RbInClF3 [#63]
functional: DFT-HSE06
calculated band gap: 5.33 eV